Task: estimate the PET-MAD-S 1.6 (machine-learned potential) result for Zr2AuGa3 (space group No. 166) ((11-20) biaxial strain, ε = -1.2%).
Answer: energy relative to the unstrained structure 4.532 meV per atom and ⟨σ_∥⟩ (tension positive) -3.547 GPa

Task: estimate the r2SCAN+D3(BJ) result for C6H6Br2As2O (space group No. 2).
Answer: ΔH_f -0.02 eV per atom

Q: What does GGA-PBEsol give for Sn4Pb (space group No. 164)?
A: The electronic density of states near the Fermi level (within about 0.2 eV) is 0.523 states/eV per atom.

Task: estimate the optB88-vdW result for SrPdAuAsSb (space group No. 129).
Answer: atomic volume 23.5 Å³/atom